[DFT (PBEsol)] RhZn2In (#119): N(E) within ~0.2 eV of E_F = 0.310 states/eV per atom, Fermi-surface average of v_F = 6.737 10⁵ m/s, arithmetic mean of the Voigt and Reuss shear moduli = 53.10 GPa, isotropic Young's modulus in the Voigt–Reuss–Hill (VRH) scheme = 141.1 GPa, C11 = 179.1 GPa, C12 = 142.3 GPa
[DFT (PBEsol)] BaSr3Co2Pd2N2 (Fmmm), -0.5% biaxial strain in the (010) plane: N(E) within ~0.2 eV of E_F = 0.424 states/eV per atom, strain energy = 0.667 meV atom⁻¹, average of the two in-plane principal stresses (tension taken as positive) = -1.100 GPa
[optB88-vdW] V4C (I41/amd): N(E) within ~0.2 eV of E_F = 0.738 states/eV per atom
[hybrid DFT (HSE06)] Nb2Ni3Co (#166): N(E) within ~0.2 eV of E_F = 1.030 states/eV per atom
[WC] NbW2Au3 (#123): N(E) within ~0.2 eV of E_F = 0.815 states/eV per atom
[DFT (LDA)] MgAgAs (#129), at the lattice parameters of MgAgSb: N(E) within ~0.2 eV of E_F = 0.131 states/eV per atom
[r²SCAN+D3(BJ)] Ti3SSe3Te2 (#156): N(E) within ~0.2 eV of E_F = 0.340 states/eV per atom
[r²SCAN+rVV10] HfTaNi2Ge4 (P4mm) (remark: doubtful: the cells may be in different spin or electronic states, so their differences needn't come from the stated change): N(E) within ~0.2 eV of E_F = 0.759 states/eV per atom